compound; symmetry; case; functional; remark; surface energy [J/m2]
FeNi2SbO6; R3, rhombohedral; (10-14) slab; r2SCAN; may be polar; 1.5
thortveitite-type magnesium diarsenate; C2/m, monoclinic; (110) slab; r2SCAN; -; 0.6
NbGaI8; C2/m, monoclinic; (010) slab; r²SCAN+U; -; 0.0
GaIr2SrSi; P4/nmm, tetragonal; (101) slab; r2SCAN; -; 1.4
Al3Zr2; Fdd2, orthorhombic; (010) slab; r2SCAN; -; 2.1
Hf2RuAl3; P63/mmc; (20-21) surface; r2SCAN; -; 2.0
AlScCO; P63mc, hexagonal; (10-10) slab; r2SCAN; may be polar; 3.0
Ga4HgAs4Se; Imm2, orthorhombic; (100) slab; r²SCAN+rVV10; -; 0.7
LaSiO3F; P-62c; (10-10) surface; r2SCAN; -; 0.9
SnY2Te4; C2/m, monoclinic; (40-1) slab; r²SCAN+rVV10; -; 0.4
Sm2Cu2Cd; P4/mbm; (211) surface; r2SCAN; -; 1.1
Au3NiSc4; P4/mmm, tetragonal; (111) slab, without spin polarization; r2SCAN; -; 1.3